Compound, Space group, System, Method, Remark, Result
KZnP, "P63/mmc, hexagonal", "(11-20) slab, 6.1 Å thick film", HSE06, -, computed band gap 1.77 eV
Bi2S2Se, "Immm, orthorhombic", "(010) slab, 5.5 Å thick film", PBEsol, -, computed smallest direct gap 1.367 eV
ZrIn2Al, I4/mmm, "(100) surface, 6.2 Å film", LDA, doubtful: it includes the strain energy of another functional's geometry, surface energy 1.58 J/m2
Hf2ZrTiSe8, "C2/m, monoclinic", "sheet, thickness of 2 layers", HSE06+D3, -, cleavage energy 0.27 J/m2
SrLa4, "I4/mmm, tetragonal", "(110) slab, 7.8 Å thick film", optB88-vdW, -, work function 1.87 eV
Ti4InSnC2, "P-6m2, hexagonal", "(11-20) slab, 4.7 Å thick film", LDA, -, density of states within about 0.2 eV of the Fermi level 0.759 states/eV per atom
PbSnSTe, "C2/m, monoclinic", -, r2SCAN+rVV10, -, computed band gap 0.36 eV
TiNb, "P4/nmm, tetragonal", "(110) slab, 9.2 Å thick film", r²SCAN, -, mean distance to the nearest neighbour 2.711 Å; distance between the film's outermost nuclei 6.859 Å; shortest distance between two atoms 2.699 Å
YMn2Pd9, "P4/mmm, tetragonal", "Li_Pd (site 2 of 4), 1 of 18 replaced", PBEsol, not the ground state, substitution energy -0.36 eV
Hf3Zr3C2N4, P3m1, "Ge substituting for C (next to 6 Zr), 1 in 6", PBEsol, -, density of states within about 0.4 eV of the Fermi level 0.284 states/eV per atom
VPt, "P4/mmm, tetragonal", "(110) slab, 17.0 Å thick film", LDA (VWN), -, density of states within about 0.2 eV of the Fermi level 0.940 states/eV per atom
Ti2SnN, R3m, -, HSE12s, -, density of states within about 0.2 eV of the Fermi level 0.449 states/eV per atom; mean Fermi velocity 4.892 10⁵ m/s